DFT results

SG4 predicts that TiMo8(100) surface (space group C2/m, #12) (6.0 Å slab) has a calculated band gap of 0.00 eV.

r²SCAN+SOC predicts that Sc2Zr3Zn2(11-20) surface (space group R3m, #160) (9.5 Å slab) (remark: doubtful: the average over energy may be far from the value at the Fermi level itself, and can even change the other way) has a density of states within about 0.2 eV of the Fermi level of 0.982 states/eV per atom.

r²SCAN gives a (010) slab of Zr2PtGe (≈8-Å-thick layer with the outermost Pt substituted by Au, indices in the ordered crystal's lattice basis) a density of states within about 0.2 eV of the Fermi level of 0.798 states/eV per atom.

MS-PBEl gives Pb2SnSSe2(010) surface (space group Imm2, #44) (12.0 Å slab) an ionization energy of 4.30 eV.

PET-MAD-S 1.6 (machine-learned potential) predicts that V4Ru4Ir5 (space group I4/m, #87) has a shear modulus (Hill average) of 124.8 GPa, a Young's modulus (Hill average) of 324.0 GPa, an elastic constant C11 of 399.2 GPa, an elastic constant C12 of 189.3 GPa, an elastic constant C13 of 213.8 GPa and an elastic constant C33 of 377.8 GPa.

PET-OMat-S (machine-learned potential) gives YNi4Sn6(001) surface (space group I-42m, #121) (9.3 Å slab) a surface energy of 0.61 J/m².

HSE06 predicts that Y3Ag2Al7 (space group R-3m, #166) has a density of states within about 0.4 eV of the Fermi level of 0.293 states/eV per atom, a shear modulus (Hill average) of 61.88 GPa, a Young's modulus (Hill average) of 150.6 GPa, an elastic constant C11 of 170.4 GPa, an elastic constant C12 of 41.14 GPa and an elastic constant C13 of 48.94 GPa.

r²SCAN predicts that KMnF2Cl2 (space group C2/m) (remark: not the ground state) has a lattice constant a of 9.780 Å, a lattice constant b of 7.260 Å and a lattice constant c of 3.702 Å.

HSE06 predicts that a (100) film of Pd4Au4Bi (about 9 Å thick (on the ordered crystal's own axes), with Cd for the outermost Au) has a work function of 4.35 eV.

r²SCAN predicts that potassium substituting for barium (KBa) in BaMnAl3 (space group Pm-3m, #221) (1 in every 8 substituted) has a substitution energy of 1.35 eV.

SOGGA gives the (11-20) surface of IrRhZn4Si2 (space group P-6m2) (10.1 Å film) a density of states within about 0.2 eV of the Fermi level of 0.316 states/eV per atom.

HSE06 predicts that a (110) slab of TiV2Mo (thickness ≈ 9 Å) has a calculated band gap of 0.00 eV.

GW (G₀W₀@r²SCAN) gives an atomically thin sheet of TeSe2 (space group C2, #5) (1L) a calculated smallest direct gap of 3.595 eV.

r²SCAN-L gives scandium substituting for tantalum (ScTa) in TaCo2Cu (space group Fm-3m, #225) (1 in every 8 substituted) (remark: doubtful: it includes the strain energy of another functional's geometry) a substitution energy of 0.24 eV.

r²SCAN gives antimony substituting for tellurium (SbTe) (site 1 of 3) in Pb3SnSeTe3 (space group R3m, #160) (1 in every 12 substituted) a calculated gap between filled and empty levels of 0.000 eV.

GGA-PBEsol predicts that the (100) surface of ScRuPtSn (space group I-4m2) (4.3 Å film) has a surface energy of 1.57 J/m².

HSE06+D3(BJ) gives an atomically thin sheet of CaPS3 (space group C2/m, #12) (2 monolayers) a share of 589 nm light that the free film absorbs of 0.000 % and a share of 193 nm light that the free film absorbs of 23.78 %.

optB88-vdW gives bismuth substituting for ruthenium (BiRu) in BaSrRu2O6 (space group I-42m, #121) (1 in every 6 substituted) (remark: doubtful: it includes the strain energy of another functional's geometry) a substitution energy of 0.76 eV.

LDA gives the (10-10) surface of CoIn8 (space group P-62m) (20.2 Å film) a density of states within about 0.2 eV of the Fermi level of 0.563 states/eV per atom.

HSE06 gives the (110) surface of CuBi3O6 (space group P2/m) (9.5 Å film) a mean distance to the nearest neighbour of 2.016 Å, a distance between the film's outermost nuclei of 7.710 Å and a shortest distance between two atoms of 1.804 Å.

LDA predicts that an atomically thin sheet of titanium(IV) telluride (space group P6_3mc, #186) (3 monolayers) has a density of states within about 0.2 eV of the Fermi level of 0.495 states/eV per atom.

r²SCAN gives titanium substituting for tantalum (TiTa) in Ta4AlGe (space group P4/mcc, #124) (1 in every 16 substituted) a density of states within about 0.4 eV of the Fermi level of 0.561 states/eV per atom.

GGA-PBEsol predicts that bismuth substituting for selenium (BiSe) in a sheet of ScAgP2Se6 (1 in every 18 substituted) (remark: doubtful) has a work function of 4.98 eV.

GGA-PBEsol predicts that MgCd2STe2 (space group P3m1, #156) has a bulk modulus of 44 GPa.

HSE06 predicts that wolframite-type ferrous molybdate (remark: doubtful) has a calculated band gap of 0.24 eV.

revTPSS gives carbon substituting for nitrogen (CN) (site 2 of 7) in Al3B4N7 (space group R3m, #160) (4.76% C-doped) a net spin moment of the cell of 1 μB and a largest spin moment on one atom of 0.306 μB.

HISS gives MgIn3Sn2(010) surface (space group Cmmm, #65) (21.4 Å slab) a work function of 4.22 eV.

GGA-PBEsol gives La2CdZnSbPO2 (space group I2_12_12_1, #24) a mean distance from P to its 4 nearest neighbours of 2.594 Å.

r²SCAN gives iron substituting for gold (FeAu) in Sr2CoAuN (space group P4/mmm, #123) (1 in every 6 substituted) (remark: doubtful: the cells may be in different spin or electronic states, so their differences needn't come from the stated change) a density of states within about 0.4 eV of the Fermi level of 0.465 states/eV per atom.

PBEsol+U predicts that PtNi2B (space group Cmcm, #63) has a density of states within about 0.4 eV of the Fermi level of 0.477 states/eV per atom.

r²SCAN+D3(BJ) gives ScNbB3(001) surface (space group Cmcm, #63) (6.2 Å slab) (remark: doubtful: it includes the strain energy of another functional's geometry) a surface energy of 3.72 J/m².

r²SCAN+SOC predicts that an atomically thin sheet of H4NI phase III (1L) has an ionization energy of 6.76 eV.